- GaN, defect pair of an In substitutional on Ga and a Cd substitutional on Ga, charge +1, spin 1, about C1 symmetry, nucleus: Ga with 4 N at 1.93 to 1.94 Å, 3.89 Å from the atom with the most spin: hybrid DFT (HSE06) (remark: the sign means little, as η is near 1) ⁶⁹Ga nuclear quadrupole coupling eQV_zz/h 7.30 MHz, EFG asymmetry parameter η 0.92
- beta-Ga2O3 (space group C2/m), Re on Ga's site, charge +2, spin 1, on the Ga site with 6 O at a mean 2.00 Å, about C1 symmetry, nucleus: Ga with 6 O at 1.90 to 2.19 Å, 3.18 Å from the atom with the most spin: PBEsol on HSE06 geometries ⁶⁹Ga nuclear quadrupole coupling eQV_zz/h 12.7 MHz, site spin magnetisation (Voronoi-cell integration) 0.012 electrons